Computed values

## trigonal ordered Sn<sub>0.25</sub>Si<sub>0.75</sub> (P3m1), ε<sub>biax</sub> = +1.5% in the (0001) plane
PBEsol results
energy relative to the unstrained structure: 5.177 meV/atom
average in-plane stress (σ<sub>xx</sub> + σ<sub>yy</sub>)/2 (tensile > 0): 2.361 GPa

## tetragonal TaLiNa<sub>2</sub>S<sub>4</sub> (P-42m), uniaxial strain ε = +2% along [100]
PET-OMat-S+D3(BJ) (machine-learned potential) results
remark: without LO-TO splitting
highest phonon wavenumber at q = 0 (without LO–TO splitting): 468 cm-1

## rhombohedral Al<sub>2</sub>NP (R3m), under 2.5 GPa
revTPSS results
atomic volume: 14.7 Å³/atom

## monoclinic AlCoSi (P2<sub>1</sub>/m)
LAK results
electronic density of states near the Fermi level (within about 0.2 eV): 0.443 states/eV per atom

## trigonal SnHf<sub>2</sub>S<sub>5</sub>Se (P3m1)
rVV10 results
remark: without LO-TO splitting
highest phonon wavenumber at q = 0 (without LO–TO splitting): 334 cm-1

## monoclinic Tl<sub>2</sub>HSeBr (P2<sub>1</sub>/m), ε<sub>biax</sub> = +1.2% in the (001) plane
M05-2X results
calculated energy band gap: 4.46 eV

## Ca2SSe (R-3m), -0.75% biaxial strain in the (0001) plane
WC results
energy relative to the unstrained structure: 1.052 meV/atom
average in-plane stress (σ<sub>xx</sub> + σ<sub>yy</sub>)/2 (tensile > 0): -0.814 GPa

## Si5C (P3m1), at 2 GPa
LDA results
electronic density of states near the Fermi level (within about 0.2 eV): 0.147 states/eV per atom

## hexagonal BI<sub>3</sub> (P6<sub>3</sub>/m), under 8 GPa
LDA results
calculated direct band gap: 1.463 eV

## orthorhombic Zr<sub>2</sub>N (Pnnm)
MS0 results
atomic volume: 16.1 Å³/atom

## BaSb2O6 (P4/mmm)
HSE06 results
remark: without LO-TO splitting
highest phonon wavenumber at q = 0 (without LO–TO splitting): 943 cm-1

## trigonal V<sub>2</sub>WTaC<sub>4</sub> (P3m1)
r2SCAN results
crystallographic density D<sub>x</sub>: 10.55 g/cm^3
mean NN distance: 2.152 Å
lattice parameter a: 2.920 Å
lattice parameter c: 10.97 Å
mean distance d<sub>avg</sub> of the 6 nearest atoms from the V site: 2.133 Å